Within r2SCAN, NTa3Zr3 [Fd-3m] is found to have an average volume per atom of 18.0 Å³/atom.
Sc6S5 [C2/m] was studied in r2SCAN, where its ρ equals 3.48 g/cm³, its signed distance to the hull of all other phases (positive above) equals 4 meV/atom, its cohesive energy (E_coh) equals 5.45 eV per atom and its N(EF) equals 0.44 per eV per atom.
Within r2SCAN+rVV10, ordered In0.75Ga0.25Sb [I-42m] is found to have an elongation of the equilibrium crystal shape of 1, a flatness of the Wulff polyhedron of 1.014, a fractional area of the dominant set of symmetry-equivalent faces on the Wulff polyhedron of 56 %, a weighted surface energy γ̄ (Wulff shape) of 0.59 J m⁻², a formation energy of a 5-nanometer particle of -0.040 eV per atom and a Wulff shape sphericity Ψ of 0.93.
CaO6Pt3(021) [Cmmm] was studied in r2SCAN, where its valence band maximum below the vacuum level equals 5.22 eV.
Within r2SCAN, Pd16PbSi15 [Cm] is found to have a net spin moment of 0.00 μ_B/atom.
BiInO2(21-30) [P6_3/mmc] was studied in r2SCAN, where its surface energy per unit area equals 0.82 J m⁻².
CdP4 [P21/c] was studied in a search for surface states (r2SCAN), where its calculated extent of unoccupied surface states into the band gap equals 0.00 eV, its calculated extension of filled surface states into the gap from the valence band edge equals 0.00 eV and its calculated total extent of surface states into the band gap equals 0.00 eV.
LaNdAl6 [P-6m2] was studied in r2SCAN, where its formation energy from the elements equals -0.48 eV per atom.
Co5Fe(131) [Cmmm] was studied in r2SCAN, where its E_vac − EF equals 5.06 eV.
ordered Cd0.875Zn0.125Te [F-43m] was studied in r2SCAN+rVV10, where its shear elastic modulus equals 15 GPa and its Young's modulus of elasticity equals 39 GPa.
ordered Sr0.75Ca0.25HfO3 [Pm] was studied in HSE06, where its calculated bandgap energy equals 5.92 eV.
Within r2SCAN, Ge3V5(100) [I4/mcm] is found to have a surface energy per unit area of 2.06 J m⁻².
Within r2SCAN+rVV10, La3Pd4(10-10) [R-3] is found to have an E_vac − EF of 2.84 eV.
Ni2PdZr2 [P4/mbm] was studied in r2SCAN, where its net spin moment equals 0.00 μ_B/atom.
NpRu3Y2(10-12) [P6_3/mmc] was studied in r2SCAN (remark: on (10−12), O next to Np and Y, H to Ru and Y), where its r2SCAN dissociative adsorption energy of H2O (adjacent fragments) equals -3.18 eV.
AgBaSe3Y(130) [Cmcm] was studied in r2SCAN, where its surface energy per unit area equals 0.44 J m⁻².
Within r2SCAN+rVV10, LaNiGe2 [Cmcm] is found to have an elongation of the equilibrium crystal shape of 1.14, a flatness of the Wulff polyhedron of 1.01, a fractional area of the dominant set of symmetry-equivalent faces on the Wulff polyhedron of 35 %, a weighted surface energy γ̄ (Wulff shape) of 1.383 J m⁻², a formation energy of a 5-nanometer particle of -0.625 eV per atom and a Wulff shape sphericity Ψ of 0.96.
A dilute Mg solute in Ti4N5 [I4/m] was studied in r2SCAN, where its enthalpy of solution of Mg equals -1.53 eV, its ΔH_sol(Mg) at saturation equals 0.75 eV and its volume change per Mg solute atom equals 3.1 Å³.
Within r2SCAN, AlGeSe [R-3m] is found to have a net spin moment of 0.00 μ_B/atom.
Within PBEsol, a neutral Ga vacancy in CaPt4Ga2 [P42/mnm] (Ga-rich) is found to have an E_form of 2.44 eV.
Zr5NbC6 [C2/m] was studied in LDA, where its average volume per atom equals 12.2 Å³/atom.
Within r2SCAN, Sb3Se6Y [R3m] is found to have an average volume per atom of 28.5 Å³/atom.
Within r2SCAN, N2Ti4Zn(0001) [P6_3/mmc] is found to have a surface energy per unit area of 1.98 J m⁻².
Ag2GeS2Se [Cmc2_1] was studied in r2SCAN+rVV10, where its bulk modulus B equals 56 GPa.
WC-type NTa(10-10) was studied in r2SCAN, where its surface energy per unit area equals 3.08 J m⁻².
Within HSE06+D3, Be4CdTe5 [I-4m2] is found to have a net spin moment of 0.00 μ_B/atom.
Within PBEsol, HgPm4Se3 [I4/mmm] is found to have an average volume per atom of 26.0 Å³/atom.
LiNi3Si [Cmcm] was studied in r2SCAN, where its net spin moment equals 0.00 μ_B/atom.
Within r2SCAN, Fe3Ga2Tc [Cmmm] is found to have an average volume per atom of 13.1 Å³/atom.
Within RPBE, AuPd(0001) [R-3m] is found to have a surface energy per unit area of 0.89 J m⁻².
InNi7Si16(211) [Fm-3m] (ISPIN = 1) was studied in r2SCAN, where its surface energy per unit area equals 0.83 J m⁻².
Interstitial Fe in MgCd3Te4 [P-43m] was studied in the study of a defect in HSE06 (with r2SCAN+rVV10's lattice and size correction), where its deepest defect level from the nearest band edge (HSE06) equals 0.96 eV.